Calculated properties

## O₁₂Sc₆Te in R-3, rhombohedral, external pressure of 8 GPa
r²SCAN results
median of the optical transition energies: 8.899 eV

## BaPb₂Te₃ in P-3m1, trigonal, ε_biax = +1% in the (0001) plane
G0W0+BSE results
median of the optical transition energies: 3.161 eV

## BaHfO₆Pb₂ in F-43m, cubic
r²SCAN results
median of the optical transition energies: 6.975 eV

## thortveitite-type scandium digermanate, external pressure of 3 GPa
HSE06+BSE results
median of the optical transition energies: 8.339 eV

## PbTiGeO5 in C2/c, at 16 GPa
PBEsol results
median of the optical transition energies: 6.119 eV

## molybdic anhydride-II, shear strain of +3% between the [100] and [010] directions
rev-vdW-DF2 results
median of the optical transition energies: 5.178 eV
strain energy Es: 2.344 meV per atom
shear stress: 1.955 GPa

## As₂BaZn₂ in P-3m1, trigonal, ε_biax = -2% in the (0001) plane
HSE06+BSE results
median of the optical transition energies: 3.060 eV

## ordered CdS₀.₈Se₀.₂ in I4/m, tetragonal, uniaxial [001] strain of -2%
r²SCAN results
median of the optical transition energies: 4.904 eV
strain energy Es: 3.177 meV per atom
σ (uniaxial, tension positive): -2.341 GPa